Crystal & Space group & Case & Method & Remark & Highest phonon wavenumber at q = 0 (without LO–TO splitting) [cm-1] \\
\hline
Pd$_4$AuSn & C2/m & +1.5% uniaxial strain along [001] & SevenNet-0 (machine-learned potential) & without LO-TO splitting & 156 \\